DFT results

| crystal | symmetry | method | magnetic moment [μB per atom] |
|---|---|---|---|
| MnAu<sub>2</sub>In | Pmmm, orthorhombic | DFT (LDA) | 0.00 |